| Crystal | Space group | Theory | Result |
|---|---|---|---|
| ZrNiGeAs | P4/nmm, no. 129 | DFT (r2SCAN) | magnetic moment 0.09 μB/atom |
| Hg2SnF6 | P-1, no. 2 | r2SCAN+rVV10 | energy above hull 0.0 meV/atom; cohesive energy 3.30 eV/atom; density 7.33 g/cm³; formation energy with spin-orbit coupling -2.141 eV/atom |
| Ba2CeCo2O6 | C2/m, no. 12 | r2SCAN+U | nearest neighbours (Co–O) 1.83 Å; nearest neighbours (Ce–O) 2.25 Å; nearest neighbours (Ba–O) 2.69 Å |
| BaAlSn2 | Cmcm | DFT (r2SCAN) | interband ε2 (0.5 eV) 44; interband ε2 (0.75 eV) 21; interband ε2 (1 eV) 14; interband ε2 (1.25 eV) 12; interband ε2 (1.5 eV) 15; interband ε2 (2 eV) 18 |
| AgAu2Sn4 | C2/m, no. 12 | DFT (r2SCAN) | elastic constant (C44) 13.6 GPa; elastic constant (C55) 23.6 GPa; elastic constant (C66) 25.6 GPa; elastic constant (C15) -5.8 GPa; elastic constant (C25) -6.6 GPa; elastic constant (C35) 3.0 GPa |
| Rb2Cr2TiSe6 | C2/m, no. 12 | r2SCAN+rVV10 | magnetisation 0.25 T |
| Ba3In2MoO9 | P-3m1 | DFT (r2SCAN) | field gradient Vzz (In) 1.87 ×10²¹ V/m²; field gradient's asymmetry (In) 0.00; quadrupole coupling size (In) 34.8 MHz; highest NQR line (In) 5.80 MHz; field gradient Vzz (Mo) 2.06 ×10²¹ V/m²; field gradient's asymmetry (Mo) 0.00 |
| K2CaThS4 | P2/m, no. 10 | r2SCAN+rVV10 | energy above hull 10 meV/atom; cohesive energy 4.94 eV/atom; density 3.66 g/cm³; formation energy with spin-orbit coupling -2.100 eV/atom |
| La3Au2Ga4 | C2/m, no. 12 | DFT (r2SCAN) | nearest neighbours (Ga–Ga) 2.63 Å; nearest neighbours (Au–Ga) 2.67 Å; nearest neighbours (La–Ga) 3.09 Å; nearest neighbours (La–Au) 3.16 Å |
| Sr2Pd4GaAs3 | P-4m2, no. 115 | DFT (r2SCAN) | width of hyperbolic range 0.00 eV; mean interband ε2 from 800 to 2500 nm 29 |
| Li4TiF7 | Imm2, no. 44 | r2SCAN+U | energy above hull 27 meV/atom; density 2.39 g/cm³ |
| AgCd5Cl12 | C2/m, no. 12 | r2SCAN+rVV10 | volume 24.5 Å³/atom |
| CsNi(SCN)3 | P21/c | DFT (r2SCAN) | distance to the next valence band of its spin 0.00 eV |
| Zr4AuInC2 | P-6m2 | DFT (r2SCAN) | electrons per atom (filled shells, In 5p) 2.2; band centre from the Fermi level (filled shells, In 5p) -2.23 eV; electrons per atom (filled shells, C 2p) 3.3; band centre from the Fermi level (filled shells, C 2p) -3.22 eV |
| CaZnP2O7 | P21/c | DFT (r2SCAN) | electron density of states mass 0.53 m_e; effective density of conduction states at 300 K 9.6e+18 per cm³; distance to the next conduction band 0.72 eV; hole mass 10 m_e; hole density of states mass 14 m_e; effective density of valence states at 300 K 1.3e+21 per cm³ |
| LaCo | R-3m | r2SCAN+rVV10 | wavelength (dip in reflectance) 660 nm; reflectance (dip in reflectance) 52 % |